Computed values

| Formula | Case | Functional | Remark | Decadic logarithm of the uptake rate ratio r(Ru(0001))/r(Al₂O₃) at 150 °C | Decadic logarithm of the uptake rate ratio r(Ru(0001))/r(Al₂O₃) at 250 °C | Decadic logarithm of the uptake rate ratio r(Ru(0001))/r(Al₂O₃) at 350 °C |
|---|---|---|---|---|---|---|
| clean ruthenium (0001) versus OH-terminated amorphous Al₂O₃ (7.2 OH/nm²) | initial uptake of bis(ethylcyclopentadienyl)ruthenium after the inhibitor aniline (100 Pa; a layer with a one-molecule gap in each cell wherever it stays), partial pressure of the precursor: 10 Pa | transition-state theory on rev-vdW-DF2//r2SCAN+rVV10 (no better than guessing on published processes) | this method missed its lab check on sticking probabilities; first steps on ideal surfaces, not a film's selectivity; one patch of a glass that a learned potential made; the slab has a lower form; this approach missed its lab check on selectivity; uptake on Ru(0001) may be too high | 18.5 | 16.1 | 14.5 |